Simulation summary

| formula | space group | case | functional | remark | result |
|---|---|---|---|---|---|
| MoSi2 | I4/mmm | Li impurity, rich limits from the elemental reference phases or the onset of spontaneous vacancy formation, neglecting secondary compound phases | RPBE on r2SCAN geometries | the same calculation in r2SCAN missed its lab check; may not be converged with the cell's size; this route is in doubt | equilibrium Ea for Si-vacancy-assisted diffusion from the ground-state site, Mo-rich 2.41 eV; Q (V_Si mechanism, equilibrium, Si-rich, from the most stable site) 3.10 eV |
| HfCl4 on α-cristobalite SiO2 (101) with 4.9 OCH3 per square nanometre | - | not dissociated, surface concentration 0.61E14 cm-2 | ωB97M-V//r2SCAN+rVV10 | not checked against measurements; distant slab atoms move, so it may depend on the cell's size | electronic adsorption energy ΔE_ads, exothermic negative -1.22 eV |
| 2-atom iridium cluster supported on β-Si3N4(10-10) bearing 4.5 NH2 and 4.5 NH per square nanometre | - | no chemical reaction with the support | GGA-PBEsol | the same calculation in r2SCAN+rVV10 missed its lab check; may include a change of the surface itself; an atom lies within the surface; a lower flat form between the capping groups may have been missed; rests on an intact structure that is metastable against reacting with the surface | energy of the heaped or upright form less the flat-lying form 0.13 eV |
| bare NiAl(110) | - | intact adsorbed TiF4, coverage 1.08 per nm² | r2SCAN on r2SCAN+rVV10 geometries | - | Φ_(surface+adsorbate) 4.99 eV |
| gas-phase oxidative addition Rh(C2H4)Cp + HI → RhH(C2H4)CpI | - | - | ωB97X-D3(BJ) | - | net atomic charge of Rh in the product from Hirshfeld population analysis 0.33 e |
| ZnInGaO$_{4}$ | R3m | erbium at the indium position, ordered model, neutral, 1e20 defects/cm³, averaged over directions | HSE06 (partly with r2SCAN force constants) + T-matrix and Boltzmann transport | the same calculation in r2SCAN missed its lab check; the real, disordered material conducts heat much less well | lattice contribution to the thermal conductivity at 200 K 37.7 W m⁻¹ K⁻¹; lattice contribution to the thermal conductivity at 400 K 16.2 W m⁻¹ K⁻¹; lattice contribution to the thermal conductivity at 600 K 10.4 W m⁻¹ K⁻¹ |
| an isolated pair of neutral Be and Au atoms | - | lowest electronic state found, relative to the separate atoms | scalar-relativistic r2SCAN | not checked against measurements | pair potential V(r) at r = 0.15 Å 9145.3 eV; pair potential V(r) at r = 0.2 Å 5057.3 eV; pair potential V(r) at r = 0.25 Å 3108.7 eV; pair potential V(r) at r = 0.3 Å 2047.6 eV; pair potential V(r) at r = 0.35 Å 1398.2 eV; pair potential V(r) at r = 0.4 Å 978.3 eV |
| Mo(110) with adsorbed CH3CH2CHCH2 | - | - | r2SCAN+rVV10//rev-vdW-DF2 | the same calculation in rev-vdW-DF2 missed its lab check on binding energies | adsorption free energy in the harmonic approximation at 200 °C and 10 Pa -0.86 eV; adsorption free energy in the harmonic approximation at 300 °C and 10 Pa -0.58 eV; adsorption free energy in the harmonic approximation at 400 °C and 10 Pa -0.30 eV |
| pristine Cu(100) | - | ordered monolayer of the thiol C4H10S (R-SH → RS* + ½ H2, R = butyl), grafting density 4.51 molecules/nm², 2 per simulation cell | rev-vdW-DF2 | this kind of calculation missed its lab check; without the metal adatoms that real thiolates bind; such tilts were far too large | mean tilt angle θ of the tails relative to the surface normal 41 degrees |
| Ruddlesden-Popper phase Sr3Ti2O7 with 1 Hf substituted for Ti in a cell of 2 formula units | - | stress-free, space group C2, the ideal Ruddlesden-Popper cell's axes a ≤ b, single domain at 0 K and fixed strain | GGA-PBEsol | the same calculation in r2SCAN+rVV10 missed its lab check; a very soft mode makes the permittivity uncertain along one axis; the cell is polar, so this may be a frozen ferroelectric's response; its symmetry isn't settled | mean static dielectric constant ε0 229; static dielectric tensor component εaa 317; static εr along b 341; static permittivity εc 27.7 |
| chlorinated m-HfO2(-111), Cl areal density 9.2 × 10¹⁴ cm⁻² | - | reaction Hf(NH3)2* + 4 Cl* → Hf vacancy + HfCl4(NH3)2(g) at a top Hf atom (originally bonded to 4 O and 3 Cl), surface unit cell of 1.31 nm² | rev-vdW-DF2//r2SCAN+rVV10 | not checked against measurements; includes the strain of a crowded layer; may include a rearrangement of the surface | etch product desorption energy 1.59 eV |
| reaction IrCl(CO)3(g) + 1/2 Zn(C2H5)2(g) → Ir(s) + 1/2 ZnCl2(g) + 1/2 C2H4(g) + 1/2 C2H6(g) + 3 CO(g) | - | - | rev-vdW-DF2 | this method missed its lab check, putting depositions too far uphill | electronic energy of reaction 1.20 eV; reaction free energy ΔG(T = 200 °C, pi = 1 bar for each gas) -0.88 eV; reaction free energy ΔG(T = 300 °C, pi = 1 bar for each gas) -1.27 eV; reaction free energy ΔG(T = 400 °C, pi = 1 bar for each gas) -1.66 eV |